GLLB-SC predicts that Cs2TlAlCl6 (cesium thallium aluminum chloride) in Fm-3m, no. 225 (+0.75% biaxial strain in the (111) plane) (remark: doubtful) has an electron effective mass m* of 0.51 m₀.
HSE gives Y4SnAsS2 in P2/m (on the lattice of Y4SnSbS2) a θ_D^el of 329.6 K.